{"formula": "NiAuIrTa", "sg": "I-4m2", "xc": "hybrid DFT (HSE06)", "heat of formation [eV/atom]": -0.32}